Calculated properties

| compound | system | theory | average S-Mo distance in the surface bonds [Å] | average C-Mo distance in the surface bonds [Å] | mean q_B of the largest adsorbed fragment of each molecule [e] | change in the surface-normal dipole moment per cell compared with the uninhibited surface, positive if its positive end is on the vacuum side [e Å] |
|---|---|---|---|---|---|---|
| bare Mo(110) | inhibitor layer of benzenethiol (bound by PhSH → C6H5S* + ½ H2), 1.54 nm² cell, 0.7 molecules per nm² | r2SCAN+rVV10 | 2.51 | 2.47 | -1.52 | 0.41 |